Within rev-vdW-DF2, the band of the antisymmetric C-H stretch of CH2 bonded to two C (mixed with the antisymmetric C-H stretch of CH2 bonded to C and Si; one mode per cell) at the reacting site before the step O-H* + O-Si(nPr)Cl2* → (O)2Si(nPr)Cl* + HCl (earlier: Si(nPr)Cl3 binds at O-H and loses Cl as HCl) on a-SiO2 surface at a coverage of 4.1 OH/nm² (slab model with a cell area of 1.5 nm²) (remark: one small patch, and a learned potential made the glass) is found to have an average length of the bonds undergoing the stretching vibration of 1.104 Å.
The band of the N-H stretch of hydrogen-bonded NH bonded to two Si (one mode per cell) at the reacting site before the step O-H* + SiMe3(NMe2) → O-SiMe3* + HNMe2 on (0001) face of beta-Si3N4 carrying 6.0 OH sites and 6.0 NH sites per nm² (slab model with a cell area of 1.5 nm²) was studied in GGA-PBEsol, where its average length of the bonds undergoing the stretching vibration equals 1.038 Å.